Relaxed structures from a DFT study of SiH2CH3 adsorbed on Ni-terminated δ-Ni2Si(100) (axes b < a < c) precovered with 22.9 Ni per nm²

They can include metastable forms and reference structures, such as a clean host or a free molecule. Learned potentials proposed many of the starting structures, and made any amorphous part.

A slab (CH5Ni72Si25, net moment 8.6 μB), relaxed in rev-vdW-DF2 with the first 32 atoms held:
103
Lattice="10.2355 0 0 -0.551 10.2207 0 0 0 25" pbc="T T F"
Ni 0.311 1.679 6
Ni 7.85 4.234 6
Ni 5.154 6.789 6
Ni 2.457 9.344 6
Ni 4.737 0.949 6.646
Ni 2.041 3.504 6.646
Ni 9.58 6.059 6.646
Ni 6.883 8.614 6.646
Si 9.008 0.055 6.872
Si 6.311 2.61 6.872
Si 3.615 5.165 6.872
Si 0.918 7.72 6.872
Si 2.542 1.332 7.232
Si -0.155 3.887 7.232
Si 7.384 6.443 7.232
Si 4.687 8.998 7.232
Ni 8.507 2.226 7.459
Ni 5.81 4.782 7.459
Ni 3.114 7.337 7.459
Ni 0.417 9.892 7.459
Ni 6.777 0.401 8.104
Ni 4.081 2.956 8.104
Ni 1.384 5.511 8.104
Ni 8.923 8.067 8.104
Ni 0.762 2.154 8.508
Ni 8.3 4.709 8.508
Ni 5.604 7.264 8.508
Ni 2.907 9.819 8.508
Ni 9.268 0.329 9.154
Ni 6.571 2.884 9.154
Ni 3.874 5.439 9.154
Ni 1.178 7.994 9.154
Si 2.28 3.757 9.336
Si 4.981 1.204 9.367
Si 9.822 6.316 9.367
Si 7.129 8.874 9.372
Si 8.761 2.499 9.749
Si 6.068 5.056 9.743
Si 3.374 7.609 9.744
Si 0.676 10.161 9.748
Ni 2.788 1.586 10.027
Ni 0.085 4.146 10.028
Ni 7.632 6.706 10.027
Ni 4.937 9.259 10.029
Ni 4.529 3.419 10.534
Ni 1.822 5.983 10.534
Ni 7.225 0.866 10.551
Ni 9.363 8.539 10.552
Ni 0.341 1.707 10.969
Ni 7.867 4.277 10.977
Ni 5.184 6.819 10.976
Ni 2.496 9.366 10.977
Ni 4.718 0.937 11.65
Ni 2.025 3.488 11.603
Ni 9.569 6.038 11.65
Ni 6.872 8.604 11.658
Si 3.608 5.158 11.842
Si 9.014 0.061 11.902
Si 6.309 2.615 11.874
Si 0.924 7.718 11.874
Ni 8.543 2.276 12.302
Ni 5.838 4.824 12.347
Ni 3.157 7.369 12.342
Ni 0.463 9.928 12.307
Si 2.598 1.412 12.491
Si -0.076 3.95 12.496
Si 7.442 6.498 12.453
Si 4.742 9.061 12.458
Ni 6.881 0.517 12.97
Ni 4.198 3.069 12.963
Ni 1.493 5.637 12.963
Ni 9.03 8.173 12.97
Ni 0.539 1.919 13.486
Ni 8.112 4.503 13.5
Ni 5.423 7.073 13.495
Ni 2.712 9.62 13.5
Ni 6.461 2.804 14.125
Ni 2.149 3.62 14.126
Ni 3.786 5.344 14.068
Ni 1.103 7.881 14.126
Ni 9.172 0.226 14.165
Ni 4.869 1.109 14.265
Ni 9.735 6.197 14.265
Ni 7.03 8.772 14.299
Ni 2.683 1.481 14.809
Ni 8.655 2.404 14.773
Ni -0.015 4.035 14.815
Ni 5.976 4.971 14.806
Ni 7.546 6.601 14.759
Ni 3.293 7.511 14.803
Ni 4.836 9.167 14.764
Ni 0.587 10.051 14.778
Ni 7.031 0.713 15.292
Ni 9.221 8.336 15.291
Ni 4.35 3.264 15.369
Ni 1.676 5.797 15.37
Si 2.391 3.872 16.339
H 4.032 3.823 16.813
H 2.255 5.509 16.813
H 1.827 1.941 17.796
C 1.583 3.013 17.807
H 0.49 3.125 17.755
H 1.942 3.452 18.751

A slab (CH5Ni72Si25, net moment 8.6 μB), relaxed in rev-vdW-DF2 with the first 32 atoms held:
103
Lattice="10.2355 0 0 -0.551 10.2207 0 0 0 25" pbc="T T F"
Ni 0.311 1.679 6
Ni 7.85 4.234 6
Ni 5.154 6.789 6
Ni 2.457 9.344 6
Ni 4.737 0.949 6.646
Ni 2.041 3.504 6.646
Ni 9.58 6.059 6.646
Ni 6.883 8.614 6.646
Si 9.008 0.055 6.872
Si 6.311 2.61 6.872
Si 3.615 5.165 6.872
Si 0.918 7.72 6.872
Si 2.542 1.332 7.232
Si -0.155 3.887 7.232
Si 7.384 6.443 7.232
Si 4.687 8.998 7.232
Ni 8.507 2.226 7.459
Ni 5.81 4.782 7.459
Ni 3.114 7.337 7.459
Ni 0.417 9.892 7.459
Ni 6.777 0.401 8.104
Ni 4.081 2.956 8.104
Ni 1.384 5.511 8.104
Ni 8.923 8.067 8.104
Ni 0.762 2.154 8.508
Ni 8.3 4.709 8.508
Ni 5.604 7.264 8.508
Ni 2.907 9.819 8.508
Ni 9.268 0.329 9.154
Ni 6.571 2.884 9.154
Ni 3.874 5.439 9.154
Ni 1.178 7.994 9.154
Si 2.28 3.757 9.336
Si 4.981 1.205 9.367
Si 9.822 6.316 9.367
Si 7.129 8.874 9.372
Si 8.761 2.5 9.749
Si 6.068 5.056 9.743
Si 3.374 7.609 9.743
Si 0.676 10.161 9.749
Ni 2.788 1.586 10.027
Ni 0.086 4.146 10.028
Ni 7.632 6.706 10.027
Ni 4.937 9.259 10.028
Ni 4.528 3.419 10.534
Ni 1.822 5.983 10.534
Ni 7.225 0.866 10.552
Ni 9.363 8.539 10.552
Ni 0.34 1.708 10.969
Ni 7.868 4.276 10.977
Ni 5.184 6.82 10.976
Ni 2.497 9.364 10.977
Ni 4.718 0.937 11.649
Ni 2.026 3.488 11.603
Ni 9.569 6.039 11.649
Ni 6.872 8.603 11.658
Si 3.608 5.158 11.842
Si 9.014 0.061 11.902
Si 6.309 2.615 11.873
Si 0.924 7.718 11.874
Ni 8.542 2.275 12.303
Ni 5.839 4.825 12.345
Ni 3.156 7.368 12.344
Ni 0.463 9.929 12.305
Si 2.599 1.413 12.492
Si -0.077 3.949 12.494
Si 7.443 6.499 12.454
Si 4.741 9.06 12.456
Ni 6.88 0.516 12.97
Ni 4.199 3.07 12.963
Ni 1.492 5.636 12.963
Ni 9.031 8.174 12.97
Ni 0.539 1.919 13.486
Ni 8.112 4.504 13.5
Ni 5.423 7.073 13.495
Ni 2.712 9.62 13.5
Ni 6.461 2.804 14.125
Ni 2.15 3.62 14.126
Ni 3.786 5.345 14.068
Ni 1.103 7.881 14.125
Ni 9.171 0.227 14.165
Ni 4.868 1.11 14.265
Ni 9.734 6.198 14.265
Ni 7.031 8.771 14.3
Ni 2.682 1.481 14.811
Ni 8.655 2.404 14.775
Ni -0.014 4.035 14.812
Ni 5.975 4.971 14.805
Ni 7.546 6.601 14.76
Ni 3.293 7.511 14.804
Ni 4.836 9.167 14.762
Ni 0.587 10.05 14.776
Ni 7.03 0.713 15.291
Ni 9.221 8.336 15.291
Ni 4.351 3.263 15.369
Ni 1.676 5.796 15.37
Si 2.392 3.874 16.339
H 4.034 3.829 16.811
H 2.252 5.51 16.813
H 1.804 1.94 17.783
C 1.585 3.017 17.808
H 0.493 3.154 17.77
H 1.965 3.438 18.751

A slab (CH5Ni72Si25, net moment 8.8 μB), relaxed in rev-vdW-DF2 with the first 32 atoms held:
103
Lattice="10.2355 0 0 -0.551 10.2207 0 0 0 25" pbc="T T F"
Ni 0.311 1.679 6
Ni 7.85 4.234 6
Ni 5.154 6.789 6
Ni 2.457 9.344 6
Ni 4.737 0.949 6.646
Ni 2.041 3.504 6.646
Ni 9.58 6.059 6.646
Ni 6.883 8.614 6.646
Si 9.008 0.055 6.872
Si 6.311 2.61 6.872
Si 3.615 5.165 6.872
Si 0.918 7.72 6.872
Si 2.542 1.332 7.232
Si -0.155 3.887 7.232
Si 7.384 6.443 7.232
Si 4.687 8.998 7.232
Ni 8.507 2.226 7.459
Ni 5.81 4.782 7.459
Ni 3.114 7.337 7.459
Ni 0.417 9.892 7.459
Ni 6.777 0.401 8.104
Ni 4.081 2.956 8.104
Ni 1.384 5.511 8.104
Ni 8.923 8.067 8.104
Ni 0.762 2.154 8.508
Ni 8.3 4.709 8.508
Ni 5.604 7.264 8.508
Ni 2.907 9.819 8.508
Ni 9.268 0.329 9.154
Ni 6.571 2.884 9.154
Ni 3.874 5.439 9.154
Ni 1.178 7.994 9.154
Si 4.975 1.199 9.361
Si 2.282 3.76 9.363
Si 9.827 6.32 9.377
Si 7.125 8.869 9.363
Si 8.767 2.501 9.743
Si 6.07 5.057 9.743
Si 3.372 7.603 9.748
Si 0.669 10.165 9.748
Ni 2.78 1.588 10.036
Ni 0.096 4.152 10.027
Ni 7.635 6.707 10.026
Ni 4.93 9.249 10.036
Ni 7.237 0.842 10.525
Ni 4.497 3.44 10.525
Ni 1.828 5.984 10.559
Ni 9.371 8.535 10.559
Ni 0.33 1.721 10.984
Ni 7.895 4.281 10.968
Ni 5.195 6.809 10.984
Ni 2.478 9.367 10.97
Ni 4.711 0.921 11.634
Ni 2.036 3.495 11.649
Ni 6.874 8.609 11.649
Si 6.305 2.603 11.724
Ni 9.576 6.056 11.666
Si 9.012 0.067 11.897
Si 3.627 5.169 11.898
Si 0.925 7.728 11.909
Ni 8.521 2.277 12.331
Ni 5.859 4.799 12.331
Ni 3.159 7.374 12.312
Ni 0.452 9.939 12.313
Si -0.089 3.941 12.449
Si 7.434 6.511 12.448
Si 2.598 1.398 12.487
Si 4.75 9.058 12.488
Ni 6.884 0.516 12.951
Ni 4.19 3.069 12.951
Ni 1.5 5.619 12.982
Ni 9.024 8.188 12.982
Ni 0.55 1.954 13.51
Ni 8.145 4.545 13.475
Ni 5.415 7.042 13.509
Ni 2.695 9.595 13.491
Ni 6.492 2.801 13.949
Ni 9.133 0.271 14.152
Ni 4.854 1.071 14.174
Ni 3.824 5.302 14.152
Ni 1.087 7.899 14.17
Ni 2.203 3.634 14.269
Ni 9.738 6.226 14.321
Ni 7.004 8.784 14.269
Ni 2.681 1.468 14.79
Ni 8.629 2.458 14.831
Ni 0.011 4.047 14.755
Ni 6.035 4.916 14.831
Ni 7.535 6.617 14.754
Ni 3.285 7.48 14.774
Ni 4.816 9.143 14.791
Ni 0.551 10.071 14.775
Ni 1.689 5.773 15.301
Ni 9.167 8.386 15.301
Ni 6.982 0.729 15.351
Ni 4.398 3.179 15.352
Si 6.454 2.759 16.277
H 6.577 1.116 16.817
H 4.805 2.796 16.817
H 8.325 3.413 17.779
C 7.238 3.584 17.781
H 7.054 4.668 17.755
H 6.812 3.17 18.708

A slab (CH5Ni72Si25, net moment 8.8 μB), relaxed in rev-vdW-DF2 with the first 32 atoms held:
103
Lattice="10.2355 0 0 -0.551 10.2207 0 0 0 25" pbc="T T F"
Ni 0.311 1.679 6
Ni 7.85 4.234 6
Ni 5.154 6.789 6
Ni 2.457 9.344 6
Ni 4.737 0.949 6.646
Ni 2.041 3.504 6.646
Ni 9.58 6.059 6.646
Ni 6.883 8.614 6.646
Si 9.008 0.055 6.872
Si 6.311 2.61 6.872
Si 3.615 5.165 6.872
Si 0.918 7.72 6.872
Si 2.542 1.332 7.232
Si -0.155 3.887 7.232
Si 7.384 6.443 7.232
Si 4.687 8.998 7.232
Ni 8.507 2.226 7.459
Ni 5.81 4.782 7.459
Ni 3.114 7.337 7.459
Ni 0.417 9.892 7.459
Ni 6.777 0.401 8.104
Ni 4.081 2.956 8.104
Ni 1.384 5.511 8.104
Ni 8.923 8.067 8.104
Ni 0.762 2.154 8.508
Ni 8.3 4.709 8.508
Ni 5.604 7.264 8.508
Ni 2.907 9.819 8.508
Ni 9.268 0.329 9.154
Ni 6.571 2.884 9.154
Ni 3.874 5.439 9.154
Ni 1.178 7.994 9.154
Si 4.978 1.205 9.363
Si 2.288 3.765 9.377
Si 9.822 6.314 9.363
Si 7.12 8.865 9.361
Si 8.767 2.501 9.742
Si 6.069 5.048 9.748
Si 3.366 7.609 9.748
Si 0.677 10.166 9.743
Ni 2.793 1.597 10.027
Ni 0.096 4.152 10.026
Ni 7.627 6.694 10.036
Ni 4.926 9.254 10.036
Ni 7.193 0.884 10.525
Ni 9.383 8.508 10.525
Ni 4.525 3.429 10.559
Ni 1.832 5.98 10.559
Ni 0.356 1.726 10.968
Ni 7.892 4.254 10.984
Ni 5.175 6.812 10.97
Ni 2.475 9.386 10.984
Ni 4.732 0.939 11.649
Ni 9.57 6.054 11.649
Ni 6.857 8.587 11.634
Si 9.001 0.048 11.724
Ni 2.038 3.501 11.666
Si 6.323 2.614 11.898
Si 3.622 5.173 11.909
Si 0.922 7.732 11.897
Ni 8.556 2.243 12.332
Ni 5.856 4.819 12.312
Ni 3.148 7.384 12.313
Ni 0.431 9.942 12.331
Si 2.607 1.386 12.449
Si -0.105 3.955 12.448
Si 7.446 6.502 12.488
Si 4.743 9.063 12.487
Ni 6.886 0.514 12.951
Ni 4.196 3.064 12.982
Ni 1.485 5.632 12.982
Ni 9.03 8.182 12.951
Ni 0.606 1.99 13.475
Ni 8.111 4.487 13.51
Ni 5.391 7.04 13.491
Ni 2.695 9.619 13.51
Ni 9.188 0.245 13.949
Ni 6.521 2.746 14.152
Ni 3.783 5.344 14.17
Ni 1.043 7.937 14.152
Ni 6.999 8.736 14.174
Ni 4.899 1.079 14.269
Ni 2.199 3.671 14.321
Ni 9.7 6.228 14.269
Ni 2.707 1.492 14.755
Ni 8.732 2.36 14.832
Ni -0.004 4.062 14.754
Ni 5.981 4.925 14.774
Ni 7.512 6.588 14.791
Ni 3.248 7.516 14.775
Ni 4.826 9.134 14.79
Ni 0.538 10.124 14.831
Ni 4.386 3.217 15.301
Ni 1.628 5.83 15.301
Ni 7.094 0.623 15.351
Ni 9.127 8.395 15.352
Si 9.149 0.203 16.277
H 7.499 0.238 16.816
H 8.722 8.78 16.817
H 0.781 0.858 17.785
C 9.929 1.026 17.785
H 9.742 2.11 17.761
H 9.501 0.609 18.709

A slab (CH5Ni72Si25, net moment 8.5 μB), relaxed in rev-vdW-DF2 with the first 32 atoms held:
103
Lattice="10.2355 0 0 -0.551 10.2207 0 0 0 25" pbc="T T F"
Ni 0.311 1.679 6
Ni 7.85 4.234 6
Ni 5.154 6.789 6
Ni 2.457 9.344 6
Ni 4.737 0.949 6.646
Ni 2.041 3.504 6.646
Ni 9.58 6.059 6.646
Ni 6.883 8.614 6.646
Si 9.008 0.055 6.872
Si 6.311 2.61 6.872
Si 3.615 5.165 6.872
Si 0.918 7.72 6.872
Si 2.542 1.332 7.232
Si -0.155 3.887 7.232
Si 7.384 6.443 7.232
Si 4.687 8.998 7.232
Ni 8.507 2.226 7.459
Ni 5.81 4.782 7.459
Ni 3.114 7.337 7.459
Ni 0.417 9.892 7.459
Ni 6.777 0.401 8.104
Ni 4.081 2.956 8.104
Ni 1.384 5.511 8.104
Ni 8.923 8.067 8.104
Ni 0.762 2.154 8.508
Ni 8.3 4.709 8.508
Ni 5.604 7.264 8.508
Ni 2.907 9.819 8.508
Ni 9.268 0.329 9.154
Ni 6.571 2.884 9.154
Ni 3.874 5.439 9.154
Ni 1.178 7.994 9.154
Si 4.97 1.21 9.338
Si 2.288 3.751 9.377
Si 9.822 6.325 9.38
Si 7.139 8.869 9.378
Si 8.758 2.501 9.724
Si 3.377 7.603 9.726
Si 6.077 5.059 9.755
Si 0.672 10.167 9.763
Ni 0.102 4.157 10.012
Ni 4.949 9.271 9.996
Ni 2.765 1.574 10.054
Ni 7.633 6.699 10.058
Ni 4.525 3.413 10.511
Ni 7.239 0.867 10.573
Ni 1.815 5.998 10.556
Ni 9.367 8.54 10.56
Ni 0.279 1.752 10.978
Ni 7.913 4.241 10.979
Ni 5.178 6.859 10.968
Ni 2.53 9.331 10.954
Ni 4.686 0.952 11.597
Ni 2.042 3.431 11.654
Ni 9.574 6.057 11.669
Ni 6.893 8.614 11.664
Si 3.615 5.16 11.811
Si 9.027 0.074 11.949
Si 6.303 2.605 11.874
Si 0.934 7.736 11.925
Ni 0.521 9.998 12.215
Ni 5.883 4.862 12.259
Ni 8.505 2.255 12.409
Si -0.111 3.91 12.407
Ni 3.144 7.334 12.355
Si 4.721 9.059 12.384
Si 7.479 6.542 12.524
Si 2.668 1.451 12.787
Ni 4.242 3.163 12.932
Ni 6.852 0.495 13.011
Ni 1.474 5.55 12.967
Ni 9.088 8.23 12.993
Ni 0.542 1.909 13.526
Ni 8.113 4.51 13.501
Ni 5.414 7.074 13.481
Ni 2.678 9.551 13.471
Ni 4.777 1.124 14.071
Ni 6.466 2.796 14.125
Ni 3.769 5.34 14.067
Ni 9.104 0.254 14.22
Ni 2.224 3.524 14.238
Ni 1.111 7.833 14.192
Ni 9.726 6.194 14.303
Ni 7.029 8.743 14.288
Ni 0.029 4.012 14.711
Ni 5.969 4.982 14.728
Ni 4.814 9.171 14.675
Ni 0.544 10.025 14.681
Ni 7.542 6.592 14.826
Ni 3.308 7.482 14.824
Ni 8.641 2.424 14.863
Ni 2.659 1.403 15.228
Ni 1.701 5.71 15.28
Ni 9.195 8.348 15.316
Ni 6.915 0.69 15.383
Ni 4.348 3.365 15.372
Si 4.776 1.376 16.265
H 3.283 0.831 16.68
H 4.716 2.982 16.854
H 7.045 0.497 17.226
C 5.977 0.678 17.572
H 5.075 9.931 17.953
H 6.083 1.4 18.395
